* Ag2CdGeS4 (I-42m), -2% [100] uniaxial strain: r²SCAN volume per atom 22.9 Å^3/atom
* lead(IV) sulfide (P63mc): r²SCAN+D3(BJ) volume per atom 24.2 Å^3/atom
* LiTlHfF6 (P312): HSE computed minimum direct band gap 6.978 eV
* CsNa4CuO2Se (P4/mmm): mBEEF effective mass of electrons 0.68 m_e
* Al3B2P5 (Imm2): mBJ computed E_g 1.40 eV
* Cs2LiBiBr6 (Fm-3m): PBE0 computed E_g 4.41 eV
* ScZrRuRh (F-43m): HSE (remark: doubtful) ⟨v_F⟩ 5.278 10⁵ m/s
* B19 nickel titanium (Pmma): MS-B86bl DOS within ~0.2 eV of E_F 0.937 states/eV per atom, ⟨v_F⟩ 2.842 10⁵ m/s
* GaAl2N3 (P-3m1), +2.4% shear strain between [0001] and [1-100]: r²SCAN (remark: without LO-TO splitting) highest optical phonon frequency at Γ 795 1/cm
* Ga3BP4 (P-4m2), +2.25% biaxial strain in the (001) plane, other dimensions held: DSH computed minimum direct band gap 1.573 eV
* ZrTa5Pt2 (P-4m2), on the lattice of TiTa5Pt2: r²SCAN bulk resistivity at room temperature 102.1 μΩ cm
* C15 NbCo2 (Fd-3m), ε_biax = +3% in the (001) plane, all other strains zero: HSE (remark: without LO-TO splitting) highest optical phonon frequency at Γ 351 1/cm